Computed values

PbBiVO5 (P-1), at 10 GPa
functional: PBEsol
remark: without LO-TO splitting
highest zone-center phonon: 869 cm-1

Mg5CdHfO8 (Immm, #71)
functional: r²SCAN+D3(BJ)
remark: doubtful
hole mass (harmonic mean over directions): 1.541 m_e

PbZn3Se3Te (P3m1, #156)
functional: PBEsol
hole mass (harmonic mean over directions): 0.322 m_e

AgGaGeSe4 (I-4, #82)
functional: PBEsol
bulk modulus: 36 GPa